Computed values

nitrogen on the oxygen site near the interface of a-Al2O3 on a-InGa3Zn2O8, at a depth of 0.2 Å in amorphous InGa3Zn2O8 from interface 1, with 1 Al, 1 Ga and 1 Zn nearest neighbors by TASK (remark: one site in one model; the glass itself may hold the carrier; includes a wider rearrangement of the stack; not converged with the cell's size; the same calculation in HSE06 missed its lab check) -> +2/0 trap level above the valence band edge of amorphous InGa3Zn2O8 0.90 eV
indium on the hafnium site near the interface of a-HfO2 on a-InGa3Zn2O8, at a depth of 0.4 Å in amorphous HfO2 from interface 1, 6-fold coordinated by O by DFT-HSE06 (remark: one site in one model; involves a charge at which the stack's own anions bond to each other; not converged with the cell's size; this method missed its lab check) -> +1/-1 trap level above the valence band edge of amorphous InGa3Zn2O8 1.79 eV, (+1/-1) charge transition level below the CBM of amorphous InGa3Zn2O8 1.07 eV, +1/-1 trap level above the valence band edge of amorphous HfO2 1.24 eV, (+1/-1) charge transition level below the CBM of amorphous HfO2 4.32 eV